Computed values

Compound; Space group; Method; ΔE_f [eV atom⁻¹]; measured
FeMoO4; P-1; r2SCAN+U+rVV10; -1.8; FeMoO4 (phase not stated): formation enthalpy = -1075 kJ/mol (298 K)
orthorhombic BaAu2SiSe4; #23; r2SCAN+rVV10; -0.8; -
RbK3Cu12Se8; P-3m1; r2SCAN; -0.5; -
orthorhombic ordered HfSn0.5Si0.5; #51; r2SCAN; -0.5; -